{"formula": "isolated F atom on free-standing pristine single-layer 1H-MoS2", "case": "at the transition state for passing through", "xc": "r²SCAN+rVV10", "remark": "bonds of the sheet break open", "largest harmonic wavenumber from the guest-only partial Hessian (sheet frozen) [cm-1]": 573, "2nd highest harmonic wavenumber of the guest with the sheet frozen [cm-1]": 364, "frozen-sheet harmonic wavenumber, 3rd highest guest mode, signed (negative for imaginary) [cm-1]": -246}